Calculated properties

DFT-PBEsol gives BaSb4O6 [P4/mmm, No. 123] (fixed BaV4O6 cell) an elastic constant C33 of 620.6 GPa, an elastic constant C44 of 66.76 GPa, a Poisson's ratio (Hill average) of 0.391, a longitudinal speed of sound in a polycrystal of 7.844 km/s, a transverse speed of sound in a polycrystal of 3.316 km/s and an elastic Debye temperature of 506.1 K.
TPSS predicts that Hf3SSe2Te3 [P3m1, No. 156] (+1.6% (0001) biaxial strain) has a density of states within about 0.2 eV of the Fermi level of 0.193 states/eV per atom.
DFT-PBEsol gives CaBa3Te2Se2 [Cmmm, No. 65] a volume of 36.3 Å³/atom.
GFN1-xTB (tight binding) predicts that In3Al2P3As2 [R3m] (at 4 GPa) has a volume of 23.2 Å³/atom.